DFT results

With r2SCAN+rVV10, we obtain for Cs2HgGaI3 (Immm) a percentage of solar radiation absorbed by an opaque slab of 75 %, a luminous transmittance of a 10 nm thick film of 87 %, a hyperbolic spectral bandwidth Δ(ħω) of 0.19 eV and an interband ε2 averaged over 800–2500 nm of 4.1. With r2SCAN, we obtain for CuRhZrMg (F4̄3m) a reflectance dip wavelength of 600 nm and a reflectance at the dip minimum of 37 %.